Computed values

V2YLaO8 (No. 119) by HSE (remark: doubtful) => hole effective mass (harmonic mean over directions) 4.148 m0
AgAuZr2 (No. 25) by PET-OMat-S (machine-learned potential) (remark: without LO-TO splitting) => maximum zone-center phonon frequency (no LO-TO splitting) 184 cm⁻¹